[DFT (r2SCAN)] Ca2La3N4 in C2/m, neutral N vacancy, N-rich: defect formation enthalpy ΔHf = 2.51 eV
[DFT (r2SCAN)] Cu3Nb4O11 in R-3c (remark: the magnetic order is undecided): magnetization M = 0.05 μ_B/atom
[hybrid DFT (HSE06)] Sr2Cu2ZrSe5 in C2/m: heat of formation = -1.46 eV per atom
[r2SCAN+rVV10] Nb8C4Cl7 in P3m1: heat of formation = -1.14 eV per atom
[DFT (r2SCAN)] Tl2W2O7 in P2_1/c: ion-clamped dielectric constant = 5.04, lowest Γ-point optical vibrational wavenumber = 16 cm-1, maximum zone-center phonon frequency with LO-TO splitting = 920 cm-1
[r2SCAN+rVV10] BaSe3S4 in P3: heat of formation = -0.58 eV per atom
[DFT (r2SCAN)] MgNiIr in Cmcm, neutral Mg vacancy, magnesium chemical potential at its upper limit: defect formation enthalpy ΔHf = 2.68 eV
[DFT (r2SCAN)] AgNiAlCl6 in R3: mass density = 3.31 g/cm³, energy above the convex hull of competing phases = 47 meV atom⁻¹, E_coh = 3.35 eV per atom
[r2SCAN+rVV10] Nb3W2Si3C in P63/mcm, (10-11) surface: workfunction = 4.26 eV
[hybrid DFT (HSE06)] Y7Cu16GaO32 in P2: magnetization M = 0.00 μ_B/atom
[DFT (r2SCAN)] (100)-oriented TlRh2O4 surface in Fd-3m: surface energy = 0.92 J/m²
[r2SCAN+rVV10] NaNd12Te14 in Pmm2: V/N = 33.5 Å³/atom
[DFT (r2SCAN)] (10-11)-oriented V2ReN3 surface in P-6m2: surface energy = 1.66 J/m²
[hybrid DFT (HSE06)] Cr2SnF8 in P-1: computed minimum direct energy gap = 3.73 eV
[RPBE] Sr8Ru15P16 in P-4m2, (001) surface, slab: large: DFT (RPBE) adsorption energy for H* = -0.32 eV, CH3 adsorption energy using the revised PBE functional of Hammer, Hansen and Nørskov = 0.43 eV, RPBE-calculated ΔE_ads(H) − ΔE_ads(CH3) = -0.76 eV
[DFT (r2SCAN)] (110)-oriented CaMgGe3 surface in Pm-3n (remark: perhaps lowered by a distortion): surface energy = 0.42 J/m²
[r2SCAN0] Sr8Ca7CrO16 in P-1: heat of formation = -2.95 eV per atom
[r2SCAN+U] SrCa15SmCu31O64 in P1: mass density = 5.11 g/cm³, energy above the convex hull of competing phases = 21 meV atom⁻¹
[DFT (r2SCAN)] BaMg2O3 in Immm: heat of formation = -2.85 eV per atom
[r2SCAN+rVV10] HgIn6Te4 in P-1: heat of formation = -0.23 eV per atom
[DFT (r2SCAN)] LiCu3SiSe4 in Pnma: heat of formation = -0.49 eV per atom
[DFT (r2SCAN)] Gd3AlO in Pm-3m: γ (most stable face and termination) = 1.03 J/m², Φ (lowest-energy face, lowest-energy termination) = 2.81 eV
[DFT (r2SCAN)] (010)-oriented ZrSn3O8 surface in Cmmm: ionisation energy = 7.67 eV
[DFT (r2SCAN)] Zr2SnO6 in P4_2/mnm: shear modulus = 97 GPa, Young's modulus = 252 GPa